Calculated properties

| Crystal | Method | Remark | Minimum energy thermochemically required for the reaction at 0 K [eV] |
|---|---|---|---|
| dissociative electron capture by gaseous SOF₃ to give SF₃ + O⁻ | r2SCAN-D4//ωB97X-D3(BJ) | not checked against measurements | 2.73 |
| the gas-phase ion-pair formation e⁻ + BF2(NH3) → BF(NH3)⁺ + F⁻ + e⁻ | PBE0-D3(BJ)//ωB97X-D3(BJ) | not checked against measurements | 9.40 |
| gas-phase dissociative electron attachment e⁻ + FeCpCl(CO) → FeCpCl⁻ + CO | r2SCAN-D4//ωB97X-D3(BJ) | not checked against measurements; a ground state's spin is unsure | -0.25 |
| gas-phase dissociative electron attachment e⁻ + Sn(vinyl)2 → Sn(vinyl)⁻ + C2H3 | B2GP-PLYP-D3(BJ)//ωB97X-D3(BJ) | not checked against measurements | 1.84 |